{"formula": "Nb3 cluster adsorbed on clean GaAs(110)", "case": "adsorption only, no surface reaction", "xc": "r²SCAN+rVV10", "remark": "this method missed its lab check; an atom lies within the surface; the two forms lie at unlike depths, so it's no preference of shape; the heaped form may be barely stable, or a saddle; the flat form isn't level", "E_upright/heaped − E_flat [eV]": 2.39}
{"formula": "zincblende boron monophosphide", "sg": "#216", "case": "lithium at the boron position (LiB)", "xc": "r²SCAN with HSE06 band edges", "no-phonon line energy for electron trapping by the defect in charge state 0 [eV]": 1.18, "relaxation energy E_rel (electron capture, initial charge 0) [eV]": 0.11, "average vibrational quantum for electron capture by a centre of charge 0 [meV]": 82, "Huang–Rhys factor (lower bound) for electron capture in the 0 charge state": 1.3, "classical energy barrier to non-radiative electron capture by the defect in charge state 0 [eV]": 2.66, "FWHM at 300 K of the luminescence from electron capture by a centre of charge 0 [eV]": 0.23}
{"formula": "the reaction Co(CO)4* → Co(CO)3* + CO* on Co/Si-terminated CoSi(100) precovered with 2.6 N(CH3)2 per nm²", "case": "1.17 nm² cell", "xc": "RPBE//rev-vdW-DF2", "remark": "the barrier may be too high, as the path starts above the reactants' lowest state; the saddle is mainly another motion than the bond's breaking", "saddle-point energy with respect to the gaseous reactant [eV]": -0.26}
{"formula": "reaction AlH2(EtCp)* → AlH(EtCp)* + H* on Al-terminated Ni2Al3(10-11)", "xc": "harmonic transition-state theory on rev-vdW-DF2", "remark": "this method missed its lab check on barriers", "log10 of the reverse rate constant in s⁻¹ at 300 °C, per site at unit coverages": 10.1, "log10 of the reaction probability per gas-surface collision at 300 °C": 0.0}
{"formula": "water attack on cluster-modeled SiGe (Si(GeH₃)(OH)₂-GeH₃) with Si-Ge bond rupture in aqueous solution", "case": "no additional explicit H2O molecules, 1 mol/L etchant, direct route without an adduct", "xc": "B3LYP-D4/C-PCM", "remark": "this method missed its lab check; ωB97M-V's barriers for Ge and SiGe are far above those from measured etch rates", "ΔG(lower → upper point) at T = 25 °C using the barrier-determining pair from ωB97M-V [kJ mol⁻¹]": 139.2}
{"formula": "α-cristobalite SiO₂(101) slab with 4.9 single Si–OH groups per square nanometer of surface", "case": "reaction La-O-H* + GaMe3 → La-O-GaMe2* + CH4 (next cycle's ligand exchange; following O-H* + LaCp3 → O-La(C5H5)2* + CpH and then O-La(C5H5)2* + H2O → O-La(C5H5)(OH)* + CpH and then O-La(C5H5)(OH)* + H2O → O-La(OH)2* + CpH; the grafted La is bonded to two O and two OH of the surface), in-plane supercell area of 1.63 nm²", "xc": "transition-state theory on RPBE//r²SCAN+rVV10", "remark": "r2SCAN+rVV10 missed its lab check on barriers; the starting surface has a lower form", "decadic logarithm of the rate of passage over the barrier (s⁻¹ per empty site) starting from gas at 1 Torr and 200 °C": -8.3, "decadic logarithm of the rate of passage over the barrier (s⁻¹ per empty site) starting from gas at 1 Torr and 300 °C": -6.8, "decadic logarithm of the rate of passage over the barrier (s⁻¹ per empty site) starting from gas at 1 Torr and 400 °C": -5.7, "decadic logarithm of the unimolecular rate constant (s⁻¹) for reaction of the adsorbed complex at 100 °C": -0.2, "decadic logarithm of the unimolecular rate constant (s⁻¹) for reaction of the adsorbed complex at 200 °C": 2.5, "decadic logarithm of the unimolecular rate constant (s⁻¹) for reaction of the adsorbed complex at 300 °C": 4.3}
{"formula": "InSb (F-43m) with Si on 3.12% of the In sites (4.5×10²⁰ cm⁻³)", "case": "periodic array of neutral dopants, at the undoped r2SCAN+rVV10 lattice, no spin-orbit coupling", "xc": "LAK on r²SCAN geometries", "remark": "not checked against measurements", "EF − EC (rigid-band approximation, undoped host at the same electron concentration) [eV]": 0.861, "density of states at the Fermi energy for a rigid-band model of the pristine host with equal electron density [per eV per cm³]": 2.7e+21}
{"formula": "luzonite Ga3AlAs4", "sg": "P-43m", "case": "N on As's site, an ordered alloy", "xc": "HSE", "stable dopant charge state q (the only one) [e]": 0.00}
{"formula": "BN", "sg": "F-43m", "case": "Si on B's site next to a vacancy of B, charge 0, spin 1, about Cs symmetry, nucleus: B with 4 N at 1.51 to 1.58 Å, 4.1 Å from the atom with the most spin, mean of 2 alike", "xc": "HSE", "∫(ρ↑ − ρ↓) dV over the atom's Voronoi cell [electrons]": -0.002, "s-projected spin magnetization within the atom's PAW sphere [electrons]": -0.003, "p-projected spin magnetization within the atom's PAW sphere [electrons]": -0.007}
{"formula": "reaction Ir(EtCp)(chd)* + O* → Ir(chd)* + cyclo[C(CH2CH3)(O)CHCHCHCH]* on Ir(100)", "case": "chd: 1,3-cyclohexadiene", "xc": "harmonic transition-state theory on r²SCAN+rVV10//rev-vdW-DF2", "remark": "the same calculation in rev-vdW-DF2 missed its lab check on barriers; an adsorbed state has a lower form, perhaps behind a barrier; DFT didn't follow the whole path", "200 °C forward rate constant per site at unit coverages, log10(k/s⁻¹)": 9.9, "300 °C forward rate constant per site at unit coverages, log10(k/s⁻¹)": 10.3, "400 °C forward rate constant per site at unit coverages, log10(k/s⁻¹)": 10.6}
{"formula": "reactant complex of the gas-phase abstraction Ru(Me-amd)2(CO)2 + CH3 → Ru(CH3NC(CH2)NCH3)(Me-amd)(CO)2 + CH4", "case": "doublet; Me-amd: N,N'-dimethylacetamidinate", "xc": "ωB97X-D3(BJ)", "ΔS(298 K, 1 bar) relative to separated reactants [J/(mol K)]": -100.4, "overall charge on the first reactant's atoms by Hirshfeld (stockholder) partitioning [e]": 0.00, "summed atomic spin populations Σρ_spin of the reactant 1 fragment": 0.02}
{"formula": "In-Ga-O in the amorphous phase (In:Ga at. ratio 1:5)", "case": "metal with a share of the trapped electrons at an O vacancy (charge 0)", "xc": "LAK ΔSCF on r²SCAN geometries", "remark": "not checked against measurements; a learned potential made the glass; some sites include a lasting rearrangement of the glass", "average Ga 2p chemical shift at 50 gallium sites from the mean gallium binding energy in the defect-free film [eV]": -0.46, "ΔEB(Ga 2p) relative to the Ga average in the defect-free film (minimum of 50 Ga sites) [eV]": -1.29, "Ga 2p BE shift vs. the defect-free film's Ga mean (highest of 50 sites occupied by Ga) [eV]": 0.03, "Ga 2p XPS BE shift variability between sites where the probed atom is Ga (1 SD, n = 50) [eV]": 0.30, "mean shift in Ga 2p core-electron binding energy (ΔCEBE) across the 40 sites whose first coordination shell is 3 O, measured from the Ga average in the defect-free film [eV]": -0.48, "mean shift in Ga 2p core-electron binding energy (ΔCEBE) across the 10 sites whose first coordination shell is 4 O, measured from the Ga average in the defect-free film [eV]": -0.40}
{"formula": "gaseous Ni(C2Me2)(CO)2", "case": "name: (2-butyne)dicarbonylnickel", "xc": "G0W0@ωB97X-D3(BJ)//ωB97X-D3(BJ)", "remark": "not checked against measurements", "binding energy of occupied level 7, counted from the highest, with levels of like energy grouped [eV]": 10.3, "binding energy of occupied level 8, counted from the highest, with levels of like energy grouped [eV]": 14.6, "binding energy of occupied level 9, counted from the highest, with levels of like energy grouped [eV]": 14.7, "binding energy of occupied level 10, counted from the highest, with levels of like energy grouped [eV]": 14.8, "binding energy of occupied level 11, counted from the highest, with levels of like energy grouped [eV]": 14.8, "binding energy of occupied level 12, counted from the highest, with levels of like energy grouped [eV]": 14.9}
{"formula": "Br_S-doped HfS₂ (P-3m1) at 2.08% site fraction, 6.2×10²⁰ Br/cm³", "case": "neutral dopants periodically arranged in the layered bulk, cell fixed to the undoped r2SCAN+rVV10 one, spin-orbit interaction omitted", "xc": "TASK on r²SCAN+rVV10 geometries", "remark": "the same calculation in HSE06 missed its lab check", "m*_opt ∥ c (undoped host, rigid bands, same n) [mₑ]": 3.63, "m_opt,⊥c (undoped host, RBA, matched electron concentration) [mₑ]": 0.504}
{"formula": "C vacancy near the interface of SiO₂ on the polar faces of 4H-SiC (model 3)", "case": "0.7 Å into the 4H-SiC from interface 2, the C face, (000-1), of 4H-SiC against SiO2, at a site bonded to 4 Si, Fermi level at the VBM of 4H-SiC, against graphite", "xc": "HSE", "remark": "one site in one model; not checked against measurements", "formation energy, charge state +1 [eV]": 2.81, "formation energy, charge state -1 [eV]": 7.40, "formation energy, charge state -2 [eV]": 10.43}
{"formula": "hydroxylated α-Al2O3(0001), with 15.3 bridging OH per nm²", "case": "Si atom (in a molecule with no bond to the surface; bonded to H and 3 N) of intact adsorbed SiH(NMe2)3, coverage 0.73 per nm²", "xc": "PBEsol ΔSCF on r²SCAN+rVV10 geometries", "remark": "its lab check passed, but had no case like this", "BE(Si 2p3/2) relative to E_vac of the surface prior to adsorption (single-line experimental calibration) [eV]": 105.28}
{"formula": "In-Ga-O in the amorphous phase (In:Ga at. ratio 1:2)", "case": "In atom (bonded to 7 O; 3.53 Å from the defect) at an O vacancy (charge 0; the missing O was bonded to 2 Ga; nearest metals Ga at 1.6 Å, Ga at 1.7 Å, Ga at 2.6 Å, In at 3.3 Å and In at 3.5 Å)", "xc": "HSE06 on r²SCAN geometries", "remark": "such values missed their lab check, which had only other elements; a learned potential made the glass", "nuclear quadrupole interaction constant C_Q(¹¹⁵In) [MHz]": -92}
{"formula": "CO₂ on Si(111) whose top Si atoms each carry one Cl", "case": "adsorbed without dissociation, 0.87/nm²", "xc": "r²SCAN+rVV10", "deformation energy of the surface [eV]": 0.00, "adsorbate preparation energy [eV]": 0.00, "interaction energy of the deformed adsorbate and surface [eV]": -0.15, "Ec^nl contribution to E_ads [eV]": -0.10, "adsorption ΔZPE [eV]": 0.01, "top harmonic vibrational wavenumber of the adsorbate [1/cm]": 2407}
{"formula": "low-density a-InGaZnO₄ (ρ = 5.53 g/cm³)", "case": "In atom (with a share of the trapped electrons; neighbours O at 2.18, 2.20, 2.29, 2.33 and 2.41 Å; nearest metal In at 3.11 Å; 1.89 Å from the defect) at an O vacancy with one H 2.6 Å away (charge -1; as H on metal; the missing O was bonded to 2 In and 1 Zn; the metals nearest to the vacant site are In at 1.5 Å, In at 1.9 Å, Zn at 3.3 Å, Zn at 3.4 Å and Zn at 3.5 Å)", "xc": "LAK ΔSCF on r²SCAN geometries", "remark": "not checked against measurements; a learned potential made the glass; the structure isn't a minimum in HSE06; metals trap two of the electrons, and in HSE06 such forms are almost never as stable as charge +1; without the cell's charged background, about 0.2 eV higher per unit of positive charge", "ΔBE(In 3d) relative to the In mean in the defect-free film [eV]": 0.07}
{"formula": "hydroxylated (1̄11) surface of monoclinic HfO₂ with 2.3 terminal OH/nm² and 2.3 bridging OH/nm²", "case": "band of the antisymmetric C-H stretch of CH3 bonded to Al and Hf (one mode per cell) at the reacting site after the step O-H* + AlMe3 → O-AlMe2* + CH4, in-plane cell area of 1.3 nm²", "xc": "rev-vdW-DF2", "remark": "not checked against measurements; the product may have lower forms", "IR band intensity per simulation cell (electric field along the surface normal) [km/mol]": 0.1}
{"formula": "bare θ-TaN(0001), ending in Ta", "case": "surface Ta atom (bonded to 3 N, and to 2 O and Cl of the adsorbate; level with the adsorbate-free surface's top heavy atom) beside reacted MoO2Cl2 (split into ClMo (on Ta), 2 × O (on Ta) and Cl (on Ta)), coverage 1.12 × 10¹⁴ cm⁻²", "xc": "r²SCAN+rVV10", "remark": "the surface is metastable, as it has a lower form; other products may be lower", "shortest Ta–N bond length [Å]": 2.22, "maximum Ta–N bond length [Å]": 2.23, "interatomic distance of the Ta-O bond (substrate to adsorbate) [Å]": 2.08, "interatomic distance of the Ta-Cl bond (substrate to adsorbate) [Å]": 2.52}
{"formula": "magnesia", "sg": "#225", "case": "zirconium at the magnesium position (ZrMg), charge +1, spin 1/2, about D4h symmetry, nucleus: Zr with 6 O at 2.10 to 2.18 Å, part of the defect and with the most spin", "xc": "HSE", "remark": "hardly checked against measurements for such a metal; much of the isotropic part may be the PAW potential's error; the isotropic part is numerically unsure by about 3 MHz; the orbital term is left out, and may be large; the isotropic part lacks core polarization", "isotropic hyperfine parameter a for zirconium-91 [MHz]": 133}
{"formula": "Sr/Sn co-substituted wurtzite GaN with cation-site fractions of 4.17% Sr and 4.17% Sn", "case": "zero external stress, single Ga₄₄Sr₂Sn₂N₄₈ SQS cell, lowest-lying free (unconstrained) switching path found, 48-f.u. cell", "xc": "GGA-PBEsol", "remark": "not checked against measurements", "polarization switching barrier [meV per formula unit]": 97.5}
{"formula": "reaction OH* → H* + O* on Al/Cu-terminated θ-CuAl2(101)", "xc": "RPBE//rev-vdW-DF2", "remark": "not checked against measurements", "energy of reaction with all species adsorbed separately [eV]": -0.35}
{"formula": "rhodium monosilicide", "sg": "#62", "case": "V_Rh–Br complex, 6 Si and 1 Rh around the bromine atom", "xc": "r²SCAN", "minimum Br-Si distance [Å]": 2.37, "minimum Br-Rh distance [Å]": 2.46, "off-centre distance of bromine from the closest ideal rhodium site (vacated) [Å]": 0.62}
{"formula": "In-Ga-O in the amorphous phase (In:Ga at. ratio 3:1)", "case": "O atom (bonded to 3 In and 1 Ga; 2.90 Å from the defect) (the lower in coupling of 2 such) at an O vacancy (charge 0; the missing O was bonded to 3 In and 1 Ga; nearest metals Ga at 1.6 Å, In at 2.0 Å, In at 2.3 Å, In at 2.7 Å and Ga at 3.4 Å)", "xc": "LAK on r²SCAN geometries", "remark": "such values missed their lab check; a learned potential made the glass; it may ionize in a larger cell", "¹⁷O C_Q [MHz]": -2.88}
{"formula": "AlEt3 adsorbed on hydroxylated β-Ga2O3(010), with 5.8 terminal OH and 5.8 bridging OH per nm²", "case": "adsorbed without dissociation, 0.73/nm²", "xc": "HSE06-D3//r²SCAN+rVV10", "remark": "not checked against measurements; counts from the monomer, though the vapour can be largely dimers", "adsorbate binding energy Eb (more negative = stronger binding) [eV]": -1.80}
{"formula": "clean Cu₂O(111)", "case": "N atom (bonded to 2 C and Si, and to Cu of the surface) of intact adsorbed SiMe2(NMe2)2, coverage 0.81 × 10¹⁴ cm⁻²", "xc": "HSE06 ΔSCF on r²SCAN+rVV10 geometries", "remark": "its lab check passed, but had no case like this; another termination may be more stable; the surface is metastable, as it has a lower form", "BE(N 1s) relative to E_vac of the surface prior to adsorption (single-line experimental calibration) [eV]": 404.98}
{"formula": "PF3 adsorbed on Ru/Si-terminated CsCl-type RuSi(110) precovered with 14.4 Si per nm²", "case": "0.97 nm² cell", "xc": "rev-vdW-DF2", "remark": "this method missed its lab check on clean surfaces; an adsorbed state may be short-lived; it binds differently on the clean surface", "E_ads − E_ads(clean surface), positive if weaker [eV]": 1.32}
{"formula": "gas-phase ligand exchange NbH3Cp2 + AlCl3 → NbH3CpCl + AlCpCl2", "xc": "ωB97X-D3(BJ)", "R_Nb–C (reacting bond in reactant 1) [Å]": 2.37, "BO_Mayer(Nb–C) of the reacting bond in reactant 1": 2.02, "Nb Hirshfeld charge (first reactant) [e]": 0.41, "r(Al-Cl) for the reacting bond of reactant 2 [Å]": 2.07, "Mayer bond index for the Al-Cl bond that reacts in the second reactant": 1.27, "Hirshfeld charge on Al in the second reactant [e]": 0.54}
{"formula": "vacant O site near the interface of orthorhombic-phase HfO₂(100) on amorphous SiO₂", "case": "3.0 Å into the orthorhombic HfO2 from interface 2, at a site bonded to 4 Hf, Fermi level at the VBM of orthorhombic HfO2, against O2 molecules", "xc": "r²SCAN", "remark": "one site in one model; not checked against measurements", "formation energy, charge state +1 [eV]": 3.27, "formation energy, charge state 0 [eV]": 6.54, "formation energy, charge state -1 [eV]": 11.05, "formation energy, charge state -2 [eV]": 15.32}
{"formula": "wurtzite AlN with Sr on 25% of the cation sites and Sn on 25% of the cation sites", "case": "stress-free, one quasi-random Al24Sr12Sn12N48 cell, lowest unconstrained path found for polarization reversal in 48 formula units", "xc": "r²SCAN+rVV10", "remark": "not checked against measurements", "polarization switching barrier [meV per formula unit]": 40.7}